Computed values

r2SCAN+D3(BJ) predicts that SrMgCu2 [#160] (on the lattice of SrMgZn2) has a density of states within about 0.2 eV of the Fermi level of 0.482 states/eV per atom and a mean Fermi velocity of 6.420 10⁵ m/s.
PBEsol gives CsCaP [P4/nmm] a lowest optical phonon at the zone centre (negative if imaginary) of 49.19 cm⁻¹, a mean electronic relative permittivity of 6.038, a long-wavelength refractive index (mean over directions) of 2.457 and a birefringence (extraordinary less ordinary index) of -0.011.
PBEsol predicts that MgGa2S3Se [#1] (on the lattice of CdGa2S3Se) (remark: without LO-TO splitting) has a highest zone-center phonon of 350 cm-1.
PBEsol+D3 predicts that Te2As2Se [#166] has a volume of 25.7 Å³/atom.
TASK predicts that Sn2Ge2Se3Te [#6] (+3% uniaxial strain along [010]) has a calculated smallest direct gap of 1.141 eV.
PBEsol predicts that Cd5S3SeTe [Imm2] has an elastic Debye temperature of 193.6 K.
AM05 predicts that Mn2PtGe [#123] has a formation energy of -0.23 eV/atom.
AM05 gives NbCoSi [#216] a volume of 14.4 Å³/atom.
r2SCAN predicts that V3Al [#65] has an electron-phonon coupling constant λ of 1.048 and an electrons' mean free path at 300 K of 1.934 nm.
M06 predicts that CdHfN2 [#166] has a calculated band gap of 3.44 eV.
SevenNet-0+D3(BJ) (machine-learned potential) predicts that La2TiInO6 [R-3] (remark: without LO-TO splitting) has a highest zone-center phonon of 529 cm-1.
LDA gives NaBC [#194] (remark: doubtful: it includes the strain energy of another functional's geometry) a formation energy of -0.07 eV/atom.
PET-OMat-S (machine-learned potential) predicts that Y4FeRuNi2 [#139] has a volume of 19.2 Å³/atom.
HSE06 predicts that TaIrNi [P63/mmc] has a bulk modulus of 297 GPa.
rVV10 predicts that In2CdF4 [#139] (+1.2% biaxial strain in the (001) plane) (remark: without LO-TO splitting) has a highest zone-center phonon of 344 cm-1.
PBEsol predicts that TiPtSi [#216] has a shear modulus (Hill average) of 74.17 GPa, a Young's modulus (Hill average) of 195.7 GPa, an elastic constant C11 of 247.4 GPa, an elastic constant C12 of 146.9 GPa, an elastic constant C44 of 96.33 GPa and a highest zone-centre vibration of the computed cell of 369.5 cm⁻¹.